Simulation summary

According to WC, the MnP-type nickel monogermanide(100) surface (film 8.0 angstroms in thickness) has a work function of 4.6 eV.
According to BLYP, the (110) surface of ThSi2-type BaGe2 (I41/amd) (10.0 Å film) has a work function of 2.5 eV.
According to PBE, a freestanding sheet of ordered TiSTe0.75Se0.25 (remark: doubtful) has a work function of 5.1 eV.
At the PBEsol level, a (110)-oriented slab of intermetallic NaBi (~12 Å thick ({100} of the parent cubic lattice)) shows a work function of 3.6 eV.
At the PBEsol level, a (100)-oriented surface of BaSrRuO4 (barium strontium ruthenium oxide) (I4mm, #107) (film 3.9 angstroms in thickness) shows a work function of 2.6 eV.
At the LDA level, the intermetallic RuTi(110) surface (Pm-3m, #221) (film 8.6 angstroms in thickness) shows a work function of 4.9 eV.
According to PBEsol, a (100) film of TiSi2 (about 7 Å thick, with Hf for the outermost Ti) has a work function of 3.7 eV.
At the PBEsol level, a (001)-oriented slab of metallic silver (Ag) (~10 Å thick, outermost Ag replaced by In) shows a work function of 4.2 eV.
According to WC, the ordered Mo0.75W0.25Si2(010) surface (Immm, #71) (film 7.9 angstroms in thickness) has a work function of 4.6 eV.
At the PBE level, the (10-10) surface of MnPdGe (P-62m) (16.0 Å film) shows a work function of 4.4 eV.
At the optB88-vdW level, the intermetallic Ag2CuSn(100) surface (Pmn21, #31) (film 9.2 angstroms in thickness) shows a work function of 4.6 eV.
At the PBE level, the rock-salt hafnium(III) nitride(001) surface (Fm-3m, #225) (film 13.5 angstroms in thickness) shows a work function of 2.2 eV. When HfN (Fm-3m) is measured, the work function is 3.7 eV.
According to r2SCAN, a (10-10)-oriented surface of W2MoN3 (tungsten molybdenum nitride) (P-62m, #189) (film 12.9 angstroms in thickness) has a work function of 4.6 eV.
According to PBE, a (101) film of NiFe (about 10 Å thick ({111} on the underlying cubic axes)) has a work function of 4.9 eV.
At the PBEsol level, the (100) surface of CaMnFeP2 (I-4m2) (7.6 Å film) (remark: doubtful) shows a work function of 4.1 eV.
According to PBE, the NiAs-type CuSn(10-10) surface (P63/mmc, #194) (film 10.9 angstroms in thickness) has a work function of 4.3 eV.